{"formula": "orthorhombic carbon ditelluride (CTe₂)", "sg": "Ibam", "case": "relaxed from C2/c", "xc": "rev-vdW-DF2", "remark": "doubtful: it includes the strain energy of another functional's geometry", "total energy with respect to the Ibam structure [meV atom⁻¹]": 2.610}